Simulation summary

## CoRbCsF4 [Pnma]
PBE+U results
E_form: -2.7 eV per atom

## ScAl5N6 [R3]
PBE results
cell volume per atom: 11 Å³/atom

## RuCoIrSi6 [I4mm]
PET-OMat-S (machine-learned potential) results
cell volume per atom: 15 Å³/atom

## VHgPb3P4 [P-43m]
PBEsol results
cell parameter a: 6.214 angstrom
density: 6.899 g/cm³
mean NN distance: 2.547 angstrom
d_min(V–first shell): 2.239 angstrom
longest V–neighbour distance in the first coordination sphere: 2.239 angstrom